DFT results

## CaAs4 in P21/c
PET-OMAD-S+D3(BJ) (machine-learned potential) results
bulk modulus: 43 GPa

## Sn4Se5 in I4/m
r2SCAN meta-GGA results
volume: 27.6 Å³ per atom

## Cd3Be2STe4 in Cm
WC results
theoretical band gap: 1.05 eV

## In3Ga3Al4P6Bi4 in Cm
AM05 results
theoretical band gap: 0.00 eV